Calculated properties

| Crystal | Case | Theory | Remark | net per-cycle Rh growth at 100 °C [atoms/nm²] |
|---|---|---|---|---|
| three-step RhCp(CO)2/O2/H2 thermal ALD process for Rh on Rh(211) | doses: 10 Pa for 2 s then 100 Pa for 10 s then 100 Pa for 10 s, with 5 s purges | a mean-field microkinetic model on optB88-vdW//rev-vdW-DF2 (worse than guessing on published processes) | this model missed its lab check; every site acts as a step edge in the model; the precursor already loosens a ligand as it lands; the model has no sink for the precursor's carbon, so any that stays limits growth; saturation is unsure, as dense layers rebuild the surface; no growth of Rh, with solid C favoured; that may be false, as this functional puts deposition too far uphill | 0.00 |